reduced-density amorphous InGaZnO4 (ρ = 5.24 g cm⁻³), Ga atom (bonded to 4 O at 1.83 to 1.90 Å), defect-free, quenched sample 8 / HSE06 on r2SCAN geometries (remark: such values missed their lab check; a learned potential made the glass; the sign means little, as η is near 1) / quadrupole coupling C_Q of ⁷¹Ga -14.6 MHz